As measured, unstrained SrNa2GeS4 (trigonal, R3c) has a density of 2.998 g/cm³ (calculated from lattice parameters). Within r²SCAN, tetragonal SrNa2GeS4 in I-42m, tetragonal (under uniaxial strain of +3% in the [001] direction) is found to have an a-axis length of 7.090 Å, a c-axis lattice parameter of 7.734 Å, a theoretical density of 2.857 g cm⁻³, a mean distance to the closest neighbouring atom of 2.455 Å, a minimum distance from Ge to its nearest neighbors of 2.222 Å and a maximum first-shell bond length around germanium of 2.222 Å.
NbMo7N8 in P3m1 was studied in GGA-PBE, where its a-axis length equals 5.763 Å, its c-axis lattice parameter equals 5.686 Å, its theoretical density equals 8.902 g cm⁻³, its mean distance to the closest neighbouring atom equals 2.164 Å, its minimum distance from Mo to its nearest neighbors equals 2.155 Å and its maximum first-shell bond length around molybdenum equals 2.220 Å.
rhombohedral Cr2GaCuSe6 in R3, rhombohedral (under uniaxial strain of -0.5% in the [0001] direction) was studied in GGA-PBEsol, where its a-axis length equals 6.359 Å, its c-axis lattice parameter equals 16.46 Å, its theoretical density equals 6.146 g cm⁻³, its mean distance to the closest neighbouring atom equals 2.415 Å, its minimum distance from Cr to its nearest neighbors equals 2.426 Å and its maximum first-shell bond length around chromium equals 2.514 Å.
tetragonal Sn2Mn5ScC2 in I4/mmm, tetragonal was studied in GGA-PBE, where its a-axis length equals 5.760 Å, its c-axis lattice parameter equals 8.576 Å, its theoretical density equals 6.783 g cm⁻³, its mean distance to the closest neighbouring atom equals 2.228 Å, its minimum distance from Mn to its nearest neighbors equals 2.039 Å and its maximum first-shell bond length around manganese equals 2.050 Å.
cubic Ag5Hf in F-43m, cubic (P = 10 GPa) was studied in GGA-PBE, where its a-axis length equals 7.464 Å, its theoretical density equals 11.47 g cm⁻³, its mean distance to the closest neighbouring atom equals 2.789 Å and its first-shell ⟨d⟩ at the Ag site equals 2.835 Å.
monoclinic AlMo2WN4 in Cm, monoclinic was studied in GGA-PBE, where its a-axis length equals 12.33 Å, its lattice parameter b equals 3.087 Å, its c-axis lattice parameter equals 5.851 Å, its theoretical density equals 7.602 g cm⁻³, its mean distance to the closest neighbouring atom equals 1.940 Å and its conventional unit cell angle β equals 115.8 deg.
trigonal ordered NbW0.5Mo0.5S4 in P3m1, trigonal (+3% biaxial strain parallel to (0001)) was studied in r2SCAN+D3(BJ), where its a-axis length equals 3.346 Å, its c-axis lattice parameter equals 24.25 Å, its theoretical density equals 5.100 g cm⁻³, its mean distance to the closest neighbouring atom equals 2.460 Å, its minimum distance from Mo to its nearest neighbors equals 2.445 Å and its maximum first-shell bond length around molybdenum equals 2.447 Å.
monoclinic Bi2Sn4Cu5Au in Cm, monoclinic (-1.5% biaxial strain parallel to (001)) was studied in r²SCAN, where its a-axis length equals 22.02 Å, its lattice parameter b equals 4.184 Å, its c-axis lattice parameter equals 5.204 Å, its theoretical density equals 9.751 g cm⁻³, its mean distance to the closest neighbouring atom equals 2.647 Å and its minimum distance from Au to its nearest neighbors equals 2.595 Å.